DFT results

khatyrkite (CuAl<sub>2</sub>), Ir-on-Al substitution; RPBE (remark: not checked against measurements); lowest principal value of the elastic dipole (positive if it expands the crystal) -7.7 eV; middle principal value of the elastic dipole (positive if it expands the crystal) -1.5 eV; highest principal value of the elastic dipole (positive if it expands the crystal) -0.3 eV
SiO<sub>2</sub>/GaN (polar faces), O atom (bonded to 2 Si at 1.63 to 1.65 Å with an angle of 140°; 3.2 Å from the defect's centre; 2.3 Å into the amorphous SiO2 from the interface at the Ga face (0001) of GaN) at an O vacancy (charge 0; 4.4 Å into the amorphous SiO2 from the interface at the Ga face (0001) of GaN) in a stack; hybrid DFT (HSE06) (remark: one small model of the interface); intrinsic-atomic-orbital (IAO) charge of O (ground state) -0.91 e
antiparallel bilayer of CdI2-type PbCl2 on InSe sliding from AbbA BaC to AbbA CbA stacking, sites lettered from the bottom, anions in capitals, strained to a common lattice; r2SCAN+rVV10 (remark: not checked against measurements); lattice constant 4.071 Å; biaxial strain of the InSe layer 1.64 %; biaxial strain of the CdI2-type PbCl2 layer -5.37 %; change in the electrostatic potential step (vacuum above minus below) 31.6 mV; switchable 2D polarization (half the magnitude of the change in the vertical dipole per area) 0.140 pC/m; interlayer binding energy (in AbbA BaC stacking) 12.23 meV/Å²
amorphous oxide with a metal composition of In:Ga:Zn = 2:2:1, O atom (bonded to 1 In and 2 Ga; 3.10 Å from the defect) at interstitial H (charge -1; as H on metal; nearest metals In at 1.9 Å, In at 2.0 Å, Zn at 2.5 Å, Ga at 2.7 Å and Zn at 3.1 Å); LAK on r2SCAN geometries (remark: such values missed their lab check; a learned potential made the glass; usually not the lowest form at this charge; includes a lasting rearrangement of the glass; the sign means little, as η is near 1); quadrupole coupling C_Q of ¹⁷O -3.91 MHz
isolated neutral Na–Mn atom pair, lowest electronic state found, relative to the separate atoms; scalar-relativistic PBE0 (remark: not checked against measurements); interaction energy (0.45 Å apart) 776.0 eV; interaction energy (0.5 Å apart) 561.5 eV; interaction energy (0.6 Å apart) 318.0 eV; interaction energy (0.7 Å apart) 197.3 eV; interaction energy (0.8 Å apart) 129.2 eV; interaction energy (0.9 Å apart) 85.04 eV
gas-phase reaction CH3NCHC(CH2)OH → CH2CCHNCH2 + H2O; optB88-vdW//PBE0-D3(BJ) (remark: not checked against measurements); reaction enthalpy at 298 K 146.6 kJ/mol
pseudomorphic Rh film on Ag(111); r2SCAN+rVV10 (remark: this method missed its lab check on wetting); energy per atom to add monolayer 1 from the unstrained bulk metal (negative if it wets) 1.05 eV; energy per atom to add monolayer 2 from the unstrained bulk metal 0.02 eV; energy per atom to add monolayer 3 from the unstrained bulk metal 0.18 eV; change in surface energy from the first monolayer, against the bulk metal 2.33 J/m²; binding energy per atom of the first monolayer against free atoms (positive if bound) 4.74 eV; energy per atom to bury the first monolayer under the substrate's top layer -0.40 eV
W(CH3)Cl5 adsorbed on W(110); optB88-vdW//rev-vdW-DF2 (remark: the same calculation in rev-vdW-DF2 missed its lab check; some starts fell apart, so it may be short-lived); formation energy (against W(s), CH4(g), HCl(g) and H2(g)) -3.67 eV
Ni<sub>3</sub>Si [Pm-3m], Ni interstitial; RPBE + dilute-defect thermodynamics (remark: not checked against measurements; a host atom left its site as it relaxed; may not be converged with the cell's size); effective formation energy at low temperature (stoichiometric crystal) 3.31 eV
amorphous InGaZnO<sub>4</sub> with a low mass density of 5.24 g cm⁻³, Ga atom (bonded to 4 O; 2.76 Å from the defect) at interstitial H (charge -1; as H on metal; nearest metals In at 1.8 Å, In at 1.9 Å, Zn at 2.6 Å, Ga at 2.8 Å and In at 3.4 Å); LAK on r2SCAN geometries (remark: such values missed their lab check; a learned potential made the glass; usually not the lowest form at this charge; includes a lasting rearrangement of the glass; the sign means little, as η is near 1); quadrupole coupling C_Q of ⁷¹Ga 15.4 MHz
clean Mo(110), I atom (bonded to 3 Mo of the surface) of reacted EtI (split into C2H5 (on Mo) and I (on Mo)), coverage 0.89 per nm²; r2SCAN ΔSCF on r2SCAN+rVV10 geometries (remark: its lab check passed, but had no case like this; other products may be lower); core-level I 3d5/2 binding energy (from the Fermi level, calibrated to one measured line) 620.16 eV
amorphous HfO<sub>2</sub> with 6.7 OH/nm², tetrakis(dimethylamido)hafnium adsorbed on a full inhibitor layer of ethanol (bound by EtOH + OH* → C2H5O* + H2O; 5.9 per nm²), less one molecule per cell,, 1.19 nm² cell; optB88-vdW//r2SCAN+rVV10 (remark: not checked against measurements; one patch of a glass that a learned potential made); molecular adsorption energy (negative if bound) -1.10 eV
gas-phase dissociative ionization e⁻ + WCl5(OMe2) → WCl4(OMe2) + Cl⁺ + 2 e⁻; r2SCAN-D4//ωB97X-D3(BJ) (remark: not checked against measurements); thermochemical threshold energy at 0 K 16.00 eV
Cu [Fm-3m], free-standing (100) slab, 0.18 nm thick,, 1 atomic layer, 300 K, current along [001]; PBEsol on rescaled r2SCAN geometries (remark: not checked against measurements); ballistic conductance per width 3.19 G₀/nm; ballistic conductance per cross-sectional area 1.39 ×10¹⁵ S/m²; ratio to the bulk's ballistic conductance per area 1.24; ratio to the bulk's conductivity (at the same constant relaxation time) 1.32
O dopant on the N sublattice at the (21-30)-plane 180° domain wall in wurtzite GaN, an IDB* with a kink every 2½ cells, whose step moves those kinks, charge +1, one defect per 87 Å² of wall; HSE06 on r2SCAN+rVV10 geometries (remark: not checked against measurements; uncorrected for its images' field, which can attract the wall); barrier for the wall to step through the defect (easier direction) 0.975 eV; barrier for the wall to step through the defect (harder direction) 0.977 eV; highest overall climb for the wall to pass the defect (easier direction) 1.335 eV; highest overall climb for the wall to pass the defect (harder direction) 1.372 eV
monoclinic ZrO<sub>2</sub>, vacancy on the Zr sublattice, charge -3, spin 1/2, about C1 symmetry, nucleus: O with 2 Zr at 1.92 to 1.96 Å, 2.86 Å from the atom with the most spin; PBEsol on HSE06 geometries (remark: this charge is never the stable one); isotropic ¹⁷O hyperfine coupling a -3.84 MHz; axial ¹⁷O hyperfine coupling b (A∥ = a + 2b) -3.91 MHz; quadrupole coupling eQVzz/h of ¹⁷O 1.34 MHz; net spin on the atom (in its Voronoi cell) 0.022 electrons